Simulation summary

Task: estimate the DFT-r2SCAN result for Ba3Pd2Cu2 in C2/m.
Answer: cell parameter a 11.74 Å, b 4.437 Å, c 8.352 Å, crystallographic density Dx 6.296 g/cm^3, average distance from each atom to its closest neighbor 2.856 Å and conventional unit cell angle β 114.3 degrees

Task: estimate the DFT-r2SCAN result for a neutral tellurium-site vacancy (V_Te) (site 3 of 4) in Cd5ZnS2Te4 in P3m1 (relative to the pure elements, supercell of 48 atoms).
Answer: formation energy 2.68 eV